{"compound": "Mg3Cu2Zn", "space_group": "Cmmm", "method": "MS-PBEl", "remark": "doubtful: it includes the strain energy of another functional's geometry", "E_f [eV atom⁻¹]": -0.09}
{"compound": "LuY2N3", "space_group": "Imm2", "method": "DFT-PBEsol", "E_f [eV atom⁻¹]": -1.56}
{"compound": "NaBeAs", "space_group": "P4/nmm", "method": "PET-OMat-S (machine-learned potential)", "E_f [eV atom⁻¹]": -0.38}
{"compound": "AuCuGa2Se4", "space_group": "I-42m", "method": "DFT-PBEsol", "E_f [eV atom⁻¹]": -0.35}
{"compound": "MgZnCdSe3", "space_group": "P21", "method": "DFT-PBEsol", "E_f [eV atom⁻¹]": -0.81}
{"compound": "Pt3Au2", "space_group": "P-3m1", "method": "PET-MAD-S 1.6 (machine-learned potential)", "E_f [eV atom⁻¹]": 0.04}
{"compound": "CrTi2SiC4", "space_group": "P3m1", "method": "DFT-HSE06", "E_f [eV atom⁻¹]": -0.01}
{"compound": "Ca2MgNAs", "space_group": "P4/mmm", "method": "MS1", "E_f [eV atom⁻¹]": -0.99}
{"compound": "Ba2PdO4", "space_group": "Cmmm", "method": "DFT-r2SCAN", "E_f [eV atom⁻¹]": -1.81}
{"compound": "MnCr2SnO6", "space_group": "R3", "method": "r2SCAN+rVV10", "E_f [eV atom⁻¹]": -2.19}
{"compound": "K2GeH6", "space_group": "Fm-3m", "method": "DFT-HSE06", "E_f [eV atom⁻¹]": -0.03}
{"compound": "Mn3MoS8", "space_group": "R-3m", "method": "r2SCAN+rVV10", "E_f [eV atom⁻¹]": -0.82}
{"compound": "CaH4Se2Br2", "space_group": "C2/m", "method": "DFT-r2SCAN", "E_f [eV atom⁻¹]": -0.76}
{"compound": "Ba2AsCl", "space_group": "P4/mmm", "method": "vdW-DF2", "E_f [eV atom⁻¹]": -2.00}
{"compound": "Au2HgGeTeSSe2", "space_group": "P1", "method": "DFT-PBEsol", "E_f [eV atom⁻¹]": -0.08}
{"compound": "Ca3SrTaNbO9", "space_group": "P3m1", "method": "N12", "remark": "doubtful: it includes the strain energy of another functional's geometry", "E_f [eV atom⁻¹]": -2.78}